Calculated properties

DFT (r2SCAN) predicts that Sr₂NiPd₄Sb₃ [P-4m2] has an average QTAIM charge of Sr of 1.43 e, an average QTAIM charge of Ni of 0.06 e, an average QTAIM charge of Pd of -0.67 e and an average QTAIM charge of Sb of -0.08 e. r2SCAN+rVV10 gives La₂GeSb₄ [P-4m2] a shortest Ge–Sb bond length of 2.85 Å, a shortest Sb–Sb bond length of 3.09 Å and a shortest La–Sb bond length of 3.30 Å. DFT (r2SCAN) gives LaPtCuAl₂ [P4/nmm] a number of 3d electrons per copper atom in filled states of 9.7, a centre of gravity of the occupied Cu 3d states with respect to the Fermi energy of -3.32 eV, a number of 3p electrons per aluminum atom in filled states of 2.3 and a centre of gravity of the occupied Al 3p states with respect to the Fermi energy of -2.84 eV. r2SCAN+rVV10 predicts that Ni(IO₃)₂·4H₂O [P2₁/c] has a number of 2p electrons per oxygen atom in filled states of 4.9 and an occupied O 2p band centre relative to the VBM of -3.85 eV.